Computed values

crystal; space group; system; functional; cleavage energy [J m⁻²]
TlI; Cmcm; sheet, 1 layer; r²SCAN+rVV10; 0.3